DFT results

1. orthorhombic Lu2SeS2 [Immm]: r²SCAN+rVV10 calculated bandgap 2.07 eV
2. monoclinic indium aluminum phosphide In2AlP3 [Cc]: HSE06 hybrid DFT calculated bandgap 2.25 eV
3. β-yttrium pyrosilicate: HSE06 hybrid DFT calculated bandgap 6.62 eV
4. monoclinic Y4N2Te2S [C2/m]: r²SCAN+rVV10 calculated bandgap 1.12 eV
5. monoclinic Zn3SeS2 [Cc], start: r²SCAN: GW (G0W0 from r²SCAN) calculated bandgap 3.37 eV
6. orthorhombic yttrium copper germanide Y3Cu4Ge4 [Immm]: r²SCAN+rVV10 calculated bandgap 0.00 eV
7. tetragonal silver cadmium indium sulfide AgCd2InS4 [I-42m]: DD-RSH-CAM with spin-orbit coupling calculated bandgap 2.28 eV
8. sodalite-type Sr4Al6O12S: HSE06 hybrid DFT calculated bandgap 4.45 eV
9. double perovskite Ba2MnMoO6: HSE06 hybrid DFT calculated bandgap 2.27 eV
10. ScNbP [Pnma]: DFT-LDA calculated bandgap 0.00 eV
11. monoclinic calcium yttrium selenide CaY2Se4 [P2/m]: HSE06 hybrid DFT calculated bandgap 1.98 eV
12. tetragonal strontium scandium oxide Sr3Sc2O6 [I4/mmm]: G0W0 with spin-orbit coupling calculated bandgap 4.67 eV
13. Mg2Al2Po5 [C2]: HSE06 hybrid DFT calculated bandgap 1.54 eV
14. monoclinic SmIO5 [C2/c]: r²SCAN+rVV10 (remark: 4f levels left out) calculated bandgap 1.99 eV
15. wurtzite-stannite Cu2CdGeS4 [Pmn21]: r²SCANh calculated bandgap 1.55 eV; vs observed: band gap 2.0 eV (wurtz-stannite, 300 K, average or recommended value)
16. monoclinic Ba2MoO3F4 [Cc]: HSE06 hybrid DFT calculated bandgap 4.70 eV